{"formula": "In₄CuAu", "sg": "I422", "xc": "PET-OMat-S (machine-learned potential)", "elastic constant C44 [GPa]": 1.20, "Poisson's ratio (Hill average)": 0.465}
{"formula": "In5As4Sb", "sg": "I-4m2", "xc": "PET-OMAD-S (machine-learned potential)", "elastic constant C44 [GPa]": 31.71, "Poisson's ratio (Hill average)": 0.296, "Vickers hardness (empirical estimate) [GPa]": 3.506, "longitudinal speed of sound in a polycrystal [km/s]": 3.780, "transverse speed of sound in a polycrystal [km/s]": 2.034, "elastic Debye temperature [K]": 218.9}
{"formula": "In₆ZrAl", "sg": "P4/mmm", "xc": "PET-MAD-S 1.6 (machine-learned potential)", "elastic constant C44 [GPa]": 28.59, "Poisson's ratio (Hill average)": 0.344, "longitudinal speed of sound in a polycrystal [km/s]": 3.496, "transverse speed of sound in a polycrystal [km/s]": 1.705, "elastic Debye temperature [K]": 201.9}
{"formula": "PbBaTe₂", "sg": "R3̄m", "xc": "PET-OMat-S (machine-learned potential)", "elastic constant C44 [GPa]": 27.94, "Poisson's ratio (Hill average)": 0.274, "longitudinal speed of sound in a polycrystal [km/s]": 2.979, "transverse speed of sound in a polycrystal [km/s]": 1.663, "elastic Debye temperature [K]": 161.2}
{"formula": "AlIn₂LiCl₆", "sg": "Fm3̄m", "xc": "GGA-PBEsol", "elastic constant C44 [GPa]": 16.42, "Poisson's ratio (Hill average)": 0.283, "longitudinal speed of sound in a polycrystal [km/s]": 3.831, "transverse speed of sound in a polycrystal [km/s]": 2.106, "elastic Debye temperature [K]": 247.9}
{"formula": "WMoNiAl", "sg": "F-43m", "xc": "GGA-PBEsol", "elastic constant C44 [GPa]": 99.49, "Poisson's ratio (Hill average)": 0.363, "longitudinal speed of sound in a polycrystal [km/s]": 5.404, "transverse speed of sound in a polycrystal [km/s]": 2.503, "elastic Debye temperature [K]": 348.4}
{"formula": "Ca2Mg3Al", "sg": "R-3m", "xc": "PET-OMAD-S (machine-learned potential)", "elastic constant C44 [GPa]": 19.88, "Poisson's ratio (Hill average)": 0.244, "longitudinal speed of sound in a polycrystal [km/s]": 5.488, "transverse speed of sound in a polycrystal [km/s]": 3.192, "elastic Debye temperature [K]": 357.5}
{"formula": "Rb4BeAs2", "sg": "R-3m", "xc": "SevenNet-l3i5 (machine-learned potential)", "elastic constant C44 [GPa]": 2.83, "Poisson's ratio (Hill average)": 0.337, "longitudinal speed of sound in a polycrystal [km/s]": 2.571, "transverse speed of sound in a polycrystal [km/s]": 1.274, "elastic Debye temperature [K]": 123.8}
{"formula": "hexagonal OsB", "xc": "PET-OMAD-S (machine-learned potential)", "elastic constant C44 [GPa]": 190.5, "Poisson's ratio (Hill average)": 0.272, "longitudinal speed of sound in a polycrystal [km/s]": 6.047, "transverse speed of sound in a polycrystal [km/s]": 3.386, "elastic Debye temperature [K]": 517.3}
{"formula": "KY2FeO6", "sg": "R-3", "xc": "CHGNet 0.3.0+D3(BJ) (machine-learned potential)", "elastic constant C44 [GPa]": 18.49, "Poisson's ratio (Hill average)": 0.328, "longitudinal speed of sound in a polycrystal [km/s]": 4.945, "transverse speed of sound in a polycrystal [km/s]": 2.502, "elastic Debye temperature [K]": 345.7}
{"formula": "Al₃CuSb₂Te₂", "sg": "P4̄m2", "xc": "PET-OMAD-S (machine-learned potential)", "elastic constant C44 [GPa]": 34.46, "Poisson's ratio (Hill average)": 0.287, "longitudinal speed of sound in a polycrystal [km/s]": 4.323, "transverse speed of sound in a polycrystal [km/s]": 2.362, "elastic Debye temperature [K]": 258.2}
{"formula": "Ga8N5P3", "sg": "P3m1", "xc": "PET-OMat-S (machine-learned potential)", "elastic constant C44 [GPa]": 58.05, "Poisson's ratio (Hill average)": 0.257, "Vickers hardness (empirical estimate) [GPa]": 9.596, "longitudinal speed of sound in a polycrystal [km/s]": 6.206, "transverse speed of sound in a polycrystal [km/s]": 3.550, "elastic Debye temperature [K]": 477.9}